First-principles data

Bi2In2Sb2S9 in C2/m by r2SCAN+D3(BJ) -> electron band mass 0.29 m₀
C56H62Sn2 in #2 by DFT-LDA -> electron band mass 1.33 m₀
PbSrSbBr in #160 by MS0 -> electron band mass 0.22 m₀
Hf2Sn3S4Se6 in #156, (0001) in-plane biaxial strain of +0.75% by rev-vdW-DF2 -> electron band mass 0.54 m₀
Y2ScInN4 in Pmmm by GGA-PBEsol -> electron band mass 0.21 m₀
ZrSn3S8 in P3m1 by rev-vdW-DF2 -> electron band mass 0.48 m₀
CaTl2Se2O8 in R-3m, on the lattice of SrTl2Se2O8 by SOGGA -> electron band mass 0.60 m₀
K2CP2 in #12 by optB88-vdW (remark: doubtful) -> electron band mass 1.18 m₀
Ba2GaO3Br in #129, in the Ba2InO3Br lattice by optB88-vdW -> electron band mass 0.31 m₀
InAl4P2As3 in #44 by r²SCAN -> electron band mass 0.34 m₀
Na2GaH5 in P4/mmm, on the lattice of Na2AlH5 by SCAN -> electron band mass 0.38 m₀
InGa4P2As3 in #44, uniaxial [010] strain of -3%, laterally clamped by SG4 -> electron band mass 0.06 m₀